Computed values

K2 Nb1 O6 Ta1 (Imm2), barium incorporated on the potassium sublattice (BaK), 1 out of 8 by r2SCAN+SOC -> theoretical widest gap near the Fermi level 2.286 eV, theoretical gap between filled and empty levels 0.000 eV; vs experimental value: undoped KTa0.5Nb0.5O3 (alloy): band gap 3.6 eV
W2CoPt4Cu (P4/mmm), neutral Pt-on-W antisite (next to 4 Cu and 8 Pt), 32-atom cell, from the pure elements by PET-OMat-S (machine-learned potential) -> defect formation energy -2.07 eV
N1 Nb3 Si1 (Cmcm), neutral boron in an interstitial position (B_{i}), 30-atom cell, chemical potentials of the pure elements by PET-OMat-S (machine-learned potential) -> defect formation energy 1.69 eV
Cr1 Ni8 (I4/mmm), zinc incorporated on the nickel sublattice (ZnNi) (next to 1 Cr and 11 Ni), 1 out of 24 by BEEF-vdW (remark: doubtful) -> net spin moment of the cell 0.276 μB
Mg3 Rh4 V1 (110) (P4/mmm), film thickness 4.3 Å by PBEsol+DMFT -> largest lasting moment of a d shell in the paramagnet 0.376 μB, largest instantaneous moment of a d shell 1.900 μB, mass enhancement of the quasiparticles 1.283
ordered Si0.5Ge0.25Sn0.25 (100) (Ama2), film thickness: 10.0 Å, termination: H by sX-LDA -> electron affinity 3.77 eV
anti-NiAs-type NbN by HSE12s -> density of states within about 0.4 eV of the Fermi level 0.148 states/eV per atom
ordered W0.5Mo0.5 (111) (Fd-3m), film thickness 14.5 Å by TM (remark: doubtful: it includes the strain energy of another functional's geometry) -> surface energy 4.05 J/m2
Se2 Te1 Zr3 (R32) by PET-OMAD-S (machine-learned potential) -> energy of formation -1.27 eV/atom
Hf2TlC MAX phase by DFT-r2SCAN -> density of states within about 0.4 eV of the Fermi level 0.255 states/eV per atom
Au3 Ba2 Si1 (Pmm2), zinc incorporated on the gold sublattice (ZnAu) (next to 2 Si), 1 out of 12 by DFT-r2SCAN -> density of states within about 0.4 eV of the Fermi level 0.512 states/eV per atom
ordered PbS0.5Se0.5 (Cm), arsenic incorporated on the sulfur sublattice (AsS) (site 3 of 3), As doping level: 11.1% by DFT-r2SCAN -> lattice constant a 14.25 Å, lattice constant b 4.297 Å, lattice constant c 12.14 Å, mean distance from the doped site to its 6 nearest neighbours 2.990 Å, change in volume per atom -0.282 %
In4Ga3Sb7 (Imm2), Ti substituting for In (site 1 of 4), 1 in 8 by BEEF-vdW (remark: doubtful: the moment doesn't fit the electron count, so bands are partly filled on this k-mesh) -> theoretical gap between filled and empty levels 0.000 eV
Ca3 Cd3 Zn1 (Imm2) by PET-MAD-S 1.6 (machine-learned potential) -> bulk modulus 34 GPa
O2 Ti1 (001) (Pnma), film thickness 9.0 Å by WC -> theoretical smallest direct gap 2.654 eV; vs experimental value: bulk O2 Ti1 (anatase, I41/amd): smallest direct gap 3.5 eV
YAg8 (I4/mmm) by HISS -> theoretical band gap 0.00 eV